Computed values

Crystal & System & Theory & Remark & Result \\
\hline
amorphous HfO2 with 6.7 F per nm² & C atom (bonded to 3 H and Al; C-Al 1.97 Å) of intact adsorbed AlMe2Cl, coverage 0.84 per nm² & r2SCAN+rVV10 & one small patch, and a learned potential made the glass; the surface is metastable, as it has a lower form & minimum C–H bond length 1.09 Å; maximum C–H bond length 1.10 Å; z − z(top heavy atom of the adsorbate-free surface) -0.6 Å \\
hydroxylated wurtzite ZnO(10-10), with 3.0 terminal OH, 3.0 bridging OH and 3.0 H2O per nm² & C atom (in C9H24HfN3; bonded to 3 H and N; 1.7 Å above the adsorbate-free surface's top heavy atom; one of 2 alike) of the adsorbed product of the step O-H* + Hf(NEtMe)4 → O-Hf(NEtMe)3* + HNEtMe, coverage 0.75 per nm² & r2SCAN+rVV10 & the product may have lower forms & minimum C–H bond length 1.09 Å; maximum C–H bond length 1.10 Å; bonded C–N distance 1.45 Å \\
hydroxyl-covered (0001) face of alpha-Al2O3 bearing 15.3 bridged OH groups per square nanometre & C atom (in C2H5Al; bonded to 3 H and C) of the adsorbed product of the step O-H* + O-AlEt2* → (O)2AlEt* + C2H6 (earlier: AlEt3 monomer binds at O-H and loses Et as C2H6), surface coverage 0.73 nm⁻² & r2SCAN+rVV10 & the product may have lower forms & minimum C–H bond length 1.09 Å; maximum C–H bond length 1.10 Å; z − z(top heavy atom of the adsorbate-free surface) 3.1 Å \\
clean (110) surface of GaAs & C atom (bonded to 3 H and Al, and to Ga of the surface) of intact adsorbed AlMe3, surface coverage 0.74 nm⁻² & r2SCAN+rVV10 & - & minimum C–H bond length 1.09 Å; maximum C–H bond length 1.10 Å; bonded C–Al distance 2.29 Å; bond length between adsorbate C and surface Ga 2.07 Å; z − z(top heavy atom of the adsorbate-free surface) 1.2 Å \\
O(2×1)/Mo(110) with threefold-hollow adsorption at θ_O = 0.5 & C atom (in C6H14N; bonded to 3 H and C; one of 4 alike) of the adsorbed product of the step SiH3(NiPr2) → SiH3* + NiPr2*, surface coverage 0.89 nm⁻² & r2SCAN+rVV10 & the product may have lower forms & minimum C–H bond length 1.08 Å; maximum C–H bond length 1.09 Å; d(C–C) 1.53 Å; z − z(top heavy atom of the adsorbate-free surface) 2.4 Å \\
clean Ru(0001) surface & C atom (bonded to 3 H and C; one of 4 alike) of intact adsorbed Hf(OEt)4, surface coverage 0.63 nm⁻² & r2SCAN+rVV10 & - & minimum C–H bond length 1.09 Å; maximum C–H bond length 1.10 Å; d(C–C) 1.51 Å; z − z(top heavy atom of the adsorbate-free surface) 3.3 Å \\
β-Si3N4(0001) termination carrying 6.0 NH2 + 6.0 NH per nm² & C atom (in C2H7NSi; bonded to 3 H and N; one of 2 alike) of the adsorbed product of the step N-SiH(NMe2)2* + H → N-SiH(NMe2)* + HNMe2 (earlier: SiH(NMe2)3 binds at N-H and loses NMe2 as HNMe2), surface coverage 0.67 nm⁻² & r2SCAN+rVV10 & the product may have lower forms & minimum C–H bond length 1.09 Å; maximum C–H bond length 1.10 Å; bonded C–N distance 1.45 Å; z − z(top heavy atom of the adsorbate-free surface) 2.5 Å \\
AlN(0001) with 3/4 ML of F (1 ML = one per top-layer Al atom) & C atom (in C2H6In; bonded to 3 H and In, and to Al of the surface) of reacted InMe3 (split into C2H6In (on Al and F) and CH3 (on Al)), surface coverage 1.00 nm⁻² & r2SCAN+rVV10 & the slab has an unscreened polarization field; other products may be lower & minimum C–H bond length 1.09 Å; maximum C–H bond length 1.10 Å; bonded C–In distance 2.15 Å; bond length between adsorbate C and surface Al 2.35 Å; z − z(top heavy atom of the adsorbate-free surface) 0.5 Å \\
bare Cu2O(111) & C atom (bonded to 3 H and N; one of 6 alike) of intact adsorbed HfCp(NMe2)3, coverage 0.81 per nm² & r2SCAN+rVV10 & another termination may be more stable; the surface is metastable, as it has a lower form; partly dissociated, with a bond stretched by over 18% & minimum C–H bond length 1.09 Å; maximum C–H bond length 1.10 Å; bonded C–N distance 1.48 Å; z − z(top heavy atom of the adsorbate-free surface) 1.7 Å \\
clean W(110) surface & C atom (bonded to 2 H, N and C; one of 2 alike) of intact adsorbed SiMe3(NEt2), surface coverage 0.88 nm⁻² & r2SCAN+rVV10 & - & minimum C–H bond length 1.10 Å; maximum C–H bond length 1.11 Å; bonded C–N distance 1.49 Å; d(C–C) 1.51 Å; z − z(top heavy atom of the adsorbate-free surface) 3.0 Å \\
bare CoSi2(111), ending in a Si-Co-Si trilayer & C atom (in a molecule with no bond to the surface; bonded to 2 H, C and Ga; one of 3 alike) of intact adsorbed GaEt3, coverage 0.91 per nm² & r2SCAN+rVV10 & at best metastable, as a reacted form is lower & minimum C–H bond length 1.09 Å; maximum C–H bond length 1.10 Å; d(C–C) 1.52 Å; bonded C–Ga distance 2.01 Å; z − z(top heavy atom of the adsorbate-free surface) 2.9 Å \\
clean Si(100)-p(2×2) with buckled dimers & C atom (bonded to 2 H, N and C; C-N 1.50 Å, C-C 1.52 Å; one of 2 alike) of intact adsorbed Hf(NEtMe)4, surface coverage 0.42 nm⁻² & r2SCAN+rVV10 & - & minimum C–H bond length 1.09 Å; maximum C–H bond length 1.10 Å; z − z(top heavy atom of the adsorbate-free surface) 1.4 Å \\
bare C54-TiSi2(001) & C atom (bonded to 3 H, and to Si of the surface) of intact adsorbed CH3, coverage 0.64 per nm² & r2SCAN+rVV10 & the thin slab distorts; the surface is metastable, as it has a lower form & minimum C–H bond length 1.09 Å; maximum C–H bond length 1.12 Å; bond length between adsorbate C and surface Si 1.95 Å; z − z(top heavy atom of the adsorbate-free surface) 1.9 Å \\
bare Ir(111) & C atom (in C2H6N; bonded to 3 H and N; one of 2 alike) of the adsorbed product of the step Ta(NMe2)5 → Ta(NMe2)4* + NMe2*, coverage 0.98 per nm² & r2SCAN+rVV10 & the product may have lower forms & minimum C–H bond length 1.09 Å; maximum C–H bond length 1.11 Å; bonded C–N distance 1.44 Å; z − z(top heavy atom of the adsorbate-free surface) 2.8 Å \\